Calculated properties

AB-type thermal ALD of Mo on the Mo(111) substrate (A = Mo(N(CH$_{3}$)$_{2}$)4, B = H$_{2}$) (doses: 10 Pa for 2 s then 100 Pa for 10 s, with 5 s purges) was studied in a mean-field microkinetic model on rev-vdW-DF2 (worse than guessing on published processes) (remark: this model missed its lab check; the model has no sink for the precursor's carbon, so any that stays limits growth; saturation is unsure, as dense layers rebuild the surface; no growth of Mo, with solid C favoured; that may be false, as this functional puts deposition too far uphill), where its net Mo deposition per ALD cycle at 100 °C equals 0.011 atoms/nm² and its net Mo deposition per ALD cycle at 200 °C equals 0.082 atoms/nm².

thermal ALD of Mo5Si3 on Si-terminated Mo5Si3(110) from Mo(N(CH3)2)4, then SiH3CH3 (doses: 10 Pa for 2 s then 100 Pa for 10 s, with 5 s purges) was studied in a mean-field microkinetic model on rev-vdW-DF2 (worse than guessing on published processes) (remark: this model missed its lab check; growth from the precursor alone may be false; the model has no sink for the precursor's carbon, so any that stays limits growth; saturation is unsure, as dense layers rebuild the surface; no growth of Mo5Si3, with solid C favoured; that may be false, as this functional puts deposition too far uphill), where its net Mo deposition per ALD cycle at 100 °C equals 0.00 atoms/nm² and its net Si deposition per ALD cycle at 100 °C equals 0.00 atoms/nm².